According to LAK on r2SCAN geometries, rutile GeO2:Zr (P42/mnm) with Zr_Ge on 6.25% of Ge sites, 2.2×10²¹ cm⁻³ (regularly spaced neutral dopants, constrained to the pristine r2SCAN cell, no SO coupling) (remark: not checked against measurements) has a band center of the second-lowest Zr d-derived conduction-band level relative to E_VBM of 5.57 eV, a lower edge of the second-lowest Zr d resonance in the conduction band relative to the valence band maximum of 5.15 eV, a top of the second-lowest Zr d sub-band lying in the conduction band relative to the valence band maximum of 5.81 eV, a percent occupancy of the second-lowest Zr d resonant level in the conduction band of 0.0 % and a Zr projection of the second-lowest Zr d-like band in the CB of 67 %.